Computed values

Calculations on orthorhombic SrCaInN (space group Cmcm) with DFT-PBEsol yield a N(E) within ~0.4 eV of EF of 0.365 states/eV per atom.
Calculations on the neutral In vacancy in triclinic La3InSn3 (space group P-1) (simulation box of 28 atoms) with r²SCAN+SOC yield a N(E) within ~0.4 eV of EF of 0.689 states/eV per atom.